Calculated properties

Crystal & Case & Method & Remark & Lower bound of log10 of the TiN(100)-to-SiO2 uptake-rate ratio at 150 °C & Lower bound of log10 of the TiN(100)-to-SiO2 uptake-rate ratio at 250 °C & Lower bound of log10 of the TiN(100)-to-SiO2 uptake-rate ratio at 350 °C & Upper estimate of the log10 relative uptake rate, TiN (100) versus SiO2, at 150 °C & Upper estimate of the log10 relative uptake rate, TiN (100) versus SiO2, at 250 °C & Upper estimate of the log10 relative uptake rate, TiN (100) versus SiO2, at 350 °C \\
\hline
bare TiN(100) against amorphous SiO2 terminated by 4.1 OH per nm² & initial uptake of (benzene)(1,3-cyclohexadiene)ruthenium after the inhibitor aniline (100 Pa; a layer with a one-molecule gap in each cell wherever it stays), under 10 Pa of precursor & transition-state theory on r2SCAN+rVV10 (no better than guessing on published processes) & this method missed its lab check on sticking probabilities; first steps on ideal surfaces, not a film's selectivity; one patch of a glass that a learned potential made; the limits are for a further step that takes 1 s or no time; the slab has a lower form; this approach missed its lab check on selectivity; uptake on SiO2 may be too low; uptake on TiN(100) is rough & -24.8 & -20.0 & -16.7 & -22.1 & -15.2 & -10.5 \\